First-principles data

When an isolated pair of neutral Sb and Cs atoms (lowest electronic state found, relative to the separate atoms) is calculated with scalar-relativistic LDA (remark: not checked against measurements), the interaction energy (0.8 Å apart) is 780.7 eV, the interaction energy (0.9 Å apart) is 499.6 eV, the interaction energy (1 Å apart) is 322.3 eV, the interaction energy (1.1 Å apart) is 213.6 eV, the interaction energy (1.2 Å apart) is 145.4 eV and the interaction energy (1.3 Å apart) is 100.8 eV.
We ran r2SCAN + Landauer transport on the CsCl-type IrAl(110) / about 10 Å of melt-quenched TiN / CsCl-type IrAl(110) junction (mean of 3 small samples, listed from the bottom up, close-packed rows parallel) (remark: this method missed its lab check on sharp joins of pure metals; a learned potential made the glass) and found that its specific resistance is 15.2 fΩ m².
When a Ga dangling bond (backed by two As and one O) near the interface of Al2O3 on cation-terminated In0.5Ga0.5As(001) (0.5 Å into the In0.5Ga0.5As from interface 2, the lower cation-terminated (001) face of In0.5Ga0.5As against Al2O3, total charge 0, reaction: Ga• + HCl → Ga-Cl + H) is calculated with LC-ωPBE + transition-state theory with a kT/h prefactor (remark: one path at one site in one model; the dangling bond's spin starts on another atom; the released atom ends up bonded, not free; the products have a lower arrangement; not checked against measurements), the log10 of the zero-point-corrected reverse rate per second (at 125 °C) is -5.8 and the log10 of the zero-point-corrected reverse rate per second (at 400 °C) is 2.1.
When a surface O atom (bonded to H and 3 Zn; level with the adsorbate-free surface's top heavy atom) beside the adsorbed product of the step OH* + EtSH → SEt* + H2O on hydroxylated wurtzite ZnO(0001) (5.6 bridging OH/nm²) (θ = 0.92 nm⁻²) is calculated with r2SCAN ΔSCF on r2SCAN+rVV10 geometries (remark: its lab check passed, but had no case like this; the slab has an unscreened polarization field; the product may have lower forms), the final-state (screening) part of the O 1s shift (relative to the substrate's own line) is 1.02 eV.
We ran r2SCAN-D4//PBE0-D3(BJ) on the gas-phase reaction BiBr → Bi + Br (remark: not checked against measurements; spin-orbit coupling is treated only roughly) and found that its bond dissociation enthalpy at 298 K is 259.1 kJ/mol.
We ran transition-state theory on optB88-vdW//r2SCAN+rVV10 on the reaction MoOF4 → MoOF3* + F* at a full inhibitor layer of acetylacetone (enol) (bound by Hacac → C5H7O2* + ½ H2; 3.3 per nm²), less one molecule per cell, on bare Mo(110) (1.54 nm² cell, gas at 10 Pa) (remark: not checked against measurements; an upper limit; its electronic state is in doubt; with estimated vibrations) and found that its log10 of the net rate per site in s⁻¹, ignoring competing reactions (250 °C) is 4.2, its log10 of the net rate per site in s⁻¹, ignoring competing reactions (400 °C) is 4.2 and its log10 of the net rate per site in s⁻¹, ignoring competing reactions (550 °C) is 3.1.
When (cyclopentadienyl)tris(dimethylamido)hafnium adsorbed on a full inhibitor layer of trichloro(propyl)silane (bound by Si(nPr)Cl3 + H* → SiC3H7Cl2* + HCl; 2.6 per nm²), less one molecule per cell, on a-Si3N4 with an areal density of 4.3 per nm² for NH2 and 4.3 per nm² for NH (1.16 nm² periodic slab, gas held at 10 Pa) is calculated with transition-state theory on rev-vdW-DF2//r2SCAN+rVV10 (remark: not checked against measurements; one patch of a glass that a learned potential made; the slab has a lower form; with estimated vibrations), the log10 of the equilibrium fractional coverage by the intact molecule, ignoring reactions (250 °C) is -9.7.
When I adsorbed on clean Cu(100), coverage 1.0 nm⁻² (surface area of 1.01 nm² per cell) is calculated with r2SCAN+rVV10, the mean Bader charge (added I bonded to 4 Cu) is -0.33 e and the mean I-Cu bond length (added I bonded to 4 Cu) is 2.711 Å.